chalcopyrite magnesium silicon arsenide(110) by r2SCAN => specific surface energy 0.73 J/m^2
ordered Sn<sub>0.75</sub>Ge<sub>0.25</sub>(111) in P-4m2 by r2SCAN => specific surface energy 0.72 J/m^2